PbIBr2 (C2/m, No. 12) by optB86b-vdW → volume 39.7 Å³ per atom
GaCa3Ge3 (Imm2, No. 44) by DFT (r2SCAN) → volume 23.8 Å³ per atom
YTa3O9 (P21/m) by DFT (LDA) → volume 11.9 Å³ per atom
Pd5Co6 (P-1, No. 2) by DFT (r2SCAN) → volume 13.1 Å³ per atom
Ti3Te4 (C2/m, No. 12) by r²SCAN+rVV10 → volume 24.6 Å³ per atom
ordered Cd0.0625Zn0.9375GeAs0.5P1.5 (P1, No. 1) by r²SCANh → volume 20.6 Å³ per atom
AlPd2Mg (P4/mmm, No. 123) by DFT (r2SCAN) → volume 15.0 Å³ per atom
BiSb3S6 (P21/m, No. 11) by r²SCAN+rVV10 → volume 24.8 Å³ per atom
Cs2MgF4 (I4/mmm) by DFT (r2SCAN) → volume 18.4 Å³ per atom
Hf4BN2 (Cmcm, No. 63) by r²SCAN+rVV10 → volume 13.5 Å³ per atom
TmScB2O6 (R-3, No. 148) by DFT (r2SCAN) → volume 10.6 Å³ per atom
WRbOBr4 (C2/m, No. 12) by DFT (r2SCAN) → volume 29.1 Å³ per atom
ScTa4C4 (I4/m) by DFT (r2SCAN) → volume 12.5 Å³ per atom
half-Heusler PdYSb (F-43m, No. 216) by DFT (r2SCAN) → volume 23.7 Å³ per atom
ZnCa2AsN (P4/mmm, No. 123) by DFT (r2SCAN) → volume 18.5 Å³ per atom
InAu3Ca3 (Pnma, No. 62) by DFT (PBEsol) → volume 23.7 Å³ per atom
SnBe15Te8S8 (C2, No. 5) by r²SCANh → volume 18.9 Å³ per atom
Mn6N (C2/m, No. 12) by DFT (r2SCAN) → volume 13.2 Å³ per atom
HoMoC2 (Pnma) by DFT (r2SCAN) → volume 12.8 Å³ per atom
BaO3 (Aea2, No. 41) by r²SCAN+rVV10 → volume 16.4 Å³ per atom
V5C2 (P-1, No. 2) by DFT (r2SCAN) → volume 11.3 Å³ per atom
V8LuGd7F48 (Fm-3m, No. 225) by r²SCAN+U → volume 17.8 Å³ per atom
ordered ZnTe0.2S0.8 (I-4m2, No. 119) by r²SCAN+rVV10 → volume 20.9 Å³ per atom
Mo8BrF47 (I4mm) by HSE06+D3 → volume 18.5 Å³ per atom